Computed values

Formula; Case; Theory; Remark; Result
pristine RuO₂(110); ordered monolayer of the thiol C6H6S (R-SH → RS* + H*, R = phenyl, H* on a surface anion), molecular coverage 5.1 nm⁻², 2 per periodic cell; optB88-vdW on rev-vdW-DF2 geometries; "not checked against measurements; r2SCAN+rVV10's magnetism here may be an artefact; noisy by about 0.05 eV"; bare-surface work function Φ_0 5.75 eV
amorphous In-Ga-Zn oxide (In:Ga:Zn = 3:1:1); "O atom (bonded to 4 In; 3.53 Å from the defect) at interstitial H (charge +1; as a hydroxyl; nearest metals In at 2.5 Å, Ga at 2.6 Å, In at 2.7 Å, In at 2.7 Å and In at 2.7 Å)"; HSE06 on r²SCAN geometries; "such values missed their lab check; a learned potential made the glass"; C_Q(¹⁷O) -3.01 MHz
hexagonal gallium nitride; complex formed by Ca replacing Ga and In replacing Ga, charge +1, spin 1, about Cs symmetry, nucleus: Ga with 4 N at 1.93 to 1.96 Å, 1.96 Å from the atom with the most spin, mean of 2 alike; PBEsol on HSE06 geometries; the isotropic part lacks core polarization; "⁶⁹Ga isotropic hyperfine coupling -28.3 MHz; axial hyperfine coupling constant b of ⁶⁹Ga (with A∥ = a + 2b) 1.09 MHz"
hydroxylated m-HfO₂(1̄11) with 2.3 terminal OH, 2.3 bridging OH and 2.3 H₂O per nm²; "C atom (in C12H33HfN4; bonded to 3 H and C; one of 4 alike) of reacted Hf(NEtMe)4 (turned into C12H33HfN4 (with H from the slab, on Hf and O)), 0.76 nm⁻² coverage"; r²SCAN ΔSCF on r²SCAN+rVV10 geometries; "not checked against measurements; other products may be lower"; "ΔBE(C 1s) vs. C bonded to 3 H and 1 C in Hf(NEtMe)4(g) -0.36 eV; initial-state contribution to the C 1s core-level shift relative to C bonded to 3 H and C in gaseous Hf(NEtMe)4 0.46 eV; final-state relaxation contribution to the C 1s BE shift with respect to the C atom bonded to 3 H and C in the gas-phase tetrakis(ethylmethylamido)hafnium molecule -0.82 eV"